formula, space group, system, method, remark, result, expt.
NbAu3Ni, C2/c, -, r²SCAN, -, density 15.29 g/cm³; mean distance to the nearest neighbour 2.696 Å; lattice constant a 4.891 Å; lattice constant b 13.93 Å; lattice constant c 4.886 Å; β of the conventional cell 104.4 °, -
NbMnPtAl, F-43m, -, r²SCAN, -, density 9.899 g/cm³; mean distance to the nearest neighbour 2.721 Å; lattice constant a 6.285 Å; mean distance from the Pt site to its 8 nearest neighbours 2.721 Å, -
In3AlP2Sb2, Cm, -, r²SCAN, -, density 4.920 g/cm³; mean distance to the nearest neighbour 2.530 Å; lattice constant a 12.16 Å; lattice constant b 8.657 Å; lattice constant c 8.684 Å; β of the conventional cell 90.48 °, -
alpha-CF4, -, pressurized to 1.5 GPa, HSE06+D3, -, density 2.496 g/cm³; mean distance to the nearest neighbour 1.324 Å; shortest distance from F to its first shell of neighbours 1.324 Å; longest distance from F to its first shell of neighbours 1.325 Å, -
CaTiSeO6, P-31c, -, r²SCAN, -, density 4.027 g/cm³; mean distance to the nearest neighbour 1.885 Å; lattice constant a 5.010 Å; lattice constant c 9.974 Å, -
As2Te3, R-3c, -, r²SCAN, -, density 5.806 g/cm³; mean distance to the nearest neighbour 2.837 Å; lattice constant a 7.228 Å; lattice constant c 20.20 Å; mean distance from the As site to its 6 nearest neighbours 2.908 Å, "As2Te3 (monoclinic, C2/m): density 6.25 g/cm³"
Fe2NiIrGe8, Immm, -, GGA-PBEsol, -, density 7.547 g/cm³; mean distance to the nearest neighbour 2.304 Å; lattice constant a 6.185 Å; lattice constant b 8.189 Å; lattice constant c 8.199 Å; mean distance from the Ir site to its 6 nearest neighbours 2.416 Å, -
ordered BaZn0.5Mg0.5, Imm2, -, r²SCAN, -, density 4.164 g/cm³; mean distance to the nearest neighbour 3.177 Å; lattice constant a 4.014 Å; lattice constant b 6.013 Å; lattice constant c 12.04 Å; mean distance from the Mg site to its 2 nearest neighbours 2.783 Å, -
IrNi2Si6, I4/mmm, -, r²SCAN, -, density 6.433 g/cm³; mean distance to the nearest neighbour 2.353 Å; lattice constant a 3.871 Å; lattice constant c 16.47 Å; mean distance from the Ir site to its 8 nearest neighbours 2.437 Å, -
RbLi2InF6, R-3, -, r²SCAN, -, density 3.454 g/cm³; mean distance to the nearest neighbour 2.065 Å; lattice constant a 5.298 Å; lattice constant c 19.47 Å; mean distance from the Rb site to its 6 nearest neighbours 2.797 Å, -
VIr4Si5, P3m1, -, r²SCAN, -, density 10.32 g/cm³; mean distance to the nearest neighbour 2.420 Å; lattice constant a 3.829 Å; lattice constant c 12.17 Å; mean distance from the Ir site to its 8 nearest neighbours 2.518 Å, -
ordered Mo2.5W0.5Ru2, P4/mmm, -, r²SCAN, -, density 11.80 g/cm³; mean distance to the nearest neighbour 2.670 Å; lattice constant a 3.207 Å; lattice constant c 14.61 Å; mean distance from the Mo site to its 8 nearest neighbours 2.699 Å, -
AgVO3, C2/m, -, r²SCAN, -, density 4.806 g/cm³; mean distance to the nearest neighbour 1.844 Å; lattice constant a 11.36 Å; lattice constant b 3.621 Å; lattice constant c 7.492 Å; β of the conventional cell 112.0 °, AgVO3 (orthorhombic): density 5200 kg/m³
CuAgSe3, C2, -, r²SCAN, -, density 6.253 g/cm³; mean distance to the nearest neighbour 2.474 Å; lattice constant a 13.71 Å; lattice constant b 4.014 Å; lattice constant c 9.737 Å; β of the conventional cell 125.9 °, -
HfSe2, P42/nmc, -, HSE06, -, density 7.891 g/cm³; mean distance to the nearest neighbour 2.663 Å; lattice constant a 4.593 Å; lattice constant c 6.713 Å; mean distance from the Se site to its 2 nearest neighbours 2.663 Å, HfSe2 (P-3m1): density 7.46 g/cm³
PtNi2, P-3m1, -, GGA-PBEsol, -, density 14.09 g/cm³; mean distance to the nearest neighbour 2.486 Å; lattice constant a 2.626 Å; lattice constant c 6.168 Å; mean distance from the Pt site to its 12 nearest neighbours 2.625 Å, -
Cd3SeTe2, I-4m2, -, GGA-PBEsol, -, density 5.782 g/cm³; mean distance to the nearest neighbour 2.734 Å; lattice constant a 4.507 Å; lattice constant c 18.98 Å; mean distance from the Cd site to its 4 nearest neighbours 2.755 Å, -
ScCu4As2, P42/mnm, -, r²SCAN, -, density 7.328 g/cm³; mean distance to the nearest neighbour 2.450 Å; lattice constant a 7.270 Å; lattice constant c 3.850 Å; mean distance from the As site to its 6 nearest neighbours 2.432 Å, -
MnFe5Co6, Cmmm, -, GGA-PBEsol, doubtful, density 9.035 g/cm³; mean distance to the nearest neighbour 2.435 Å; lattice constant a 3.487 Å; lattice constant b 10.52 Å; lattice constant c 6.891 Å; mean distance from the Co site to its 12 nearest neighbours 2.461 Å, -
Mg2SiSe4, P-3m1, -, HSE06, -, density 3.997 g/cm³; mean distance to the nearest neighbour 2.402 Å; lattice constant a 7.754 Å; lattice constant c 6.264 Å; mean distance from the Se site to its first shell of neighbours 2.285 Å, -
W4IrPt3, Fmm2, -, r²SCAN, -, density 20.67 g/cm³; mean distance to the nearest neighbour 2.746 Å; lattice constant a 5.495 Å; lattice constant b 8.961 Å; lattice constant c 9.874 Å; mean distance from the Pt site to its 12 nearest neighbours 2.781 Å, -
Ge3AsO4F3, P1, -, GGA-PBEsol, -, density 3.575 g/cm³; mean distance to the nearest neighbour 1.814 Å; lattice constant a 4.663 Å; lattice constant b 6.877 Å; lattice constant c 7.043 Å; mean distance from the As site to its 4 nearest neighbours 1.715 Å, -
InAl3AsSb3, P3m1, -, r²SCAN, -, density 4.514 g/cm³; mean distance to the nearest neighbour 2.618 Å; lattice constant a 4.346 Å; lattice constant c 14.30 Å; mean distance from the In site to its 4 nearest neighbours 2.707 Å, -
Pb3P4, P-43m, -, r²SCAN, -, density 6.403 g/cm³; mean distance to the nearest neighbour 2.645 Å; lattice constant a 5.782 Å; mean distance from the Pb site to its 4 nearest neighbours 2.645 Å, -
KLiCdSe2, C2/m, -, HSE06, -, density 3.718 g/cm³; mean distance to the nearest neighbour 2.732 Å; lattice constant a 13.87 Å; lattice constant b 4.380 Å; lattice constant c 9.423 Å; β of the conventional cell 98.94 °, -
bcc Si, Im-3m, -, r²SCAN, -, density 3.302 g/cm³; mean distance to the nearest neighbour 2.637 Å; lattice constant a 3.045 Å; mean distance from the Si site to its 8 nearest neighbours 2.637 Å, "Si (diamond type, Fd-3m): density 2.33 g/cm³"
ordered Zr3Ge0.5Si0.5, P-6m2, -, r²SCAN, -, density 6.675 g/cm³; mean distance to the nearest neighbour 2.975 Å; lattice constant a 6.117 Å; lattice constant c 4.975 Å; mean distance from the Ge site to its 12 nearest neighbours 3.040 Å, -
Ir2PtAl3, P4/mmm, -, r²SCAN, -, density 13.24 g/cm³; mean distance to the nearest neighbour 2.608 Å; lattice constant a 2.909 Å; lattice constant c 9.788 Å; mean distance from the Ir site to its 8 nearest neighbours 2.595 Å, -
CSe2, P42/mnm, optimized under 4 GPa with P41212 as input, r2SCAN+rVV10, -, density 4.014 g/cm³; mean distance to the nearest neighbour 1.686 Å; shortest distance from C to another atom 1.686 Å, -
VO, R-3m, relaxed from C2/m, r²SCAN, -, density 6.381 g/cm³; mean distance to the nearest neighbour 2.097 Å; lattice constant a 2.646 Å; shortest distance from V to another atom 2.097 Å, "VO (rock-salt, Fm-3m): density 5.758 g/cm³ (287 K)"
FePt3Mg2, P4/mmm, -, r²SCAN, -, density 12.66 g/cm³; mean distance to the nearest neighbour 2.686 Å; lattice constant a 3.199 Å; lattice constant c 8.837 Å; mean distance from the Mg site to its 14 nearest neighbours 2.891 Å, -
Lu5Ru4In, P4/mmm, -, r²SCAN, -, density 11.84 g/cm³; mean distance to the nearest neighbour 2.883 Å; lattice constant a 3.347 Å; lattice constant c 17.45 Å; mean distance from the Lu site to its first shell of neighbours 3.032 Å, -